Computed values

| Crystal | Method | Shortest distance across [Å] | Interface dipole [eV] |
|---|---|---|---|
| I-42d CuPN2(101) on F-43m BP(100) | r²SCAN+rVV10 | 1.36 | 0.41 |
| NiAl(110) [Pm-3m]/CuGaO<sub>2</sub>(01-12) [R-3m] interface | r²SCAN+rVV10 | 1.89 | 0.58 |
| V<sub>5</sub>Si<sub>3</sub>(100) [I4/mcm]/Ca<sub>3</sub>SnO(100) [Pm-3m] interface | r²SCAN+rVV10 | 2.10 | 2.08 |
| PrHg(110) [Pm-3m]/CaSc<sub>2</sub>O<sub>4</sub>(100) [Pnma] interface | r²SCAN+rVV10 | 2.40 | 2.15 |